SiO2 (silicon dioxide) (C2, monoclinic) by GLLB-SC → mean electron mass 0.64 electron masses [experiment: SiO2 (amorphous): electron mass 0.5 m_e (film, tunnelling effective mass, thermally grown thin oxide, Fowler-Nordheim tunnelling)]
InGaS2 (R3m, rhombohedral), +2% (0001) biaxial strain, out-of-plane dimension fixed by PBE+D3(BJ) → mean electron mass 0.15 electron masses
Li4ZrTiSi2O10 (P4mm, tetragonal) by PW91+U → mean electron mass 1.93 electron masses
Bi2ScSbTe6, atomically thin sheet by r²SCAN → mean electron mass 0.25 electron masses
SnHf3O8 (Immm, orthorhombic) by PBEsol → mean electron mass 0.50 electron masses
HfZr2SiO8 (Pm, monoclinic) by r²SCAN → mean electron mass 0.77 electron masses
Li6SbBi (R-3m, rhombohedral), +0.5% biaxial strain parallel to (0001) by r²SCAN → mean electron mass 0.35 electron masses
Sr3Hf2SnO9 (P4/mmm, tetragonal), P = 5 GPa by r²SCAN → mean electron mass 0.45 electron masses
calomel (mercury(I) chloride) by rev-vdW-DF2 → mean electron mass 0.56 electron masses
AlBN2 (R3m), +2% biaxial strain in the (0001) plane, other dimensions held by PBEsol → mean electron mass 0.42 electron masses
Ge4SSe2Te (Pm, monoclinic), -2% biaxial strain parallel to (001) by rev-vdW-DF2 (remark: doubtful: the gap is so narrow that the bands may be inverted) → mean electron mass 0.24 electron masses
YSc2InN4 (I-4m2, tetragonal), +2% biaxial strain parallel to (001) by PBE → mean electron mass 0.34 electron masses
CdSnO3 (cadmium metastannate) (R32, rhombohedral), +3% biaxial strain parallel to (11-20) by PBE → mean electron mass 0.14 electron masses
SnSiO4 (Imm2, orthorhombic) by PBEsol → mean electron mass 0.71 electron masses
W2Mo2S7Se (P3m1, trigonal) by GFN1-xTB (tight binding) → mean electron mass 0.88 electron masses
Li2SnMoO6 (R-3) by PBE → mean electron mass 1.09 electron masses
α-cristobalite GeO2 (P41212) by PBEsol → mean electron mass 0.45 electron masses
TaSbO5 (I4mm) by PW91 → mean electron mass 0.82 electron masses
ScGeBiSe4, atomically thin sheet by r²SCAN → mean electron mass 0.37 electron masses
SnGe5N8 (R-3m, rhombohedral), -2.4% (11-20) biaxial strain, out-of-plane dimension fixed by PBE+D3(BJ) → mean electron mass 0.30 electron masses
Pb2HfSnO6 (I4mm), at 6 GPa by AM05 → mean electron mass 0.30 electron masses
MgCd2Se3 (P21), +0.5% uniaxial strain along [010] by PBEsol (remark: doubtful: it relaxed to a cell whose proportions differ from the given one's by over 8%) → mean electron mass 0.11 electron masses
InAlO3 (R32, rhombohedral) by LDA → mean electron mass 0.26 electron masses
InGaAlAs3 (P3m1, trigonal) by r²SCAN → mean electron mass 0.06 electron masses